Computed values

Q: What does r²SCAN+rVV10 give for tricarbonyl(2,3-dimethylbutadiene)ruthenium adsorbed on clean (010) surface of orthorhombic NiSi (Pnma, b < a and b < c) (1.13 nm² cell) (remark: a lower, reacted state exists; includes a rearrangement of the surface; the slab has a lower form)?
A: The closest approach of the molecule's C to any surface Si atom is 1.81 Å, the closest approach of the molecule's O to any surface Si atom is 1.74 Å, the closest approach of the molecule's C to any surface Ni atom is 1.83 Å, the maximum relative elongation of the molecule's C–O bonds on adsorption is 18 % and the net Bader charge of the adsorbed molecule is -2.26 e.